formula & symmetry & system & functional & calculated smallest direct gap [eV] \\
\hline
SnSi₂O₆ & C2 & +3% uniaxial strain along [100] & GW (G0W0 from PBE) & 6.361 \\
GaTe & - & two-dimensional crystal & PBE0@PBE & 2.749 \\
InAlO₃ & Cm & -3% biaxial strain in the (001) plane & PBE0@PBE & 4.260 \\
YSc₂N₃ & P4/mmm & +1.5% biaxial strain in the (100) plane, other dimensions held & HSE06 & 0.910 \\
TiSiO4 & Pnc2 & - & PBEsol & 2.647 \\
Mo₂S₃Se & P3m1 & -1% uniaxial strain along [0001] & PBE0@PBE & 2.461 \\
antifluorite Li₂Se & - & - & PBE0 & 4.989 \\
ScTaO4 & P-4m2 & - & GW (G0W0 from PBE) & 4.399 \\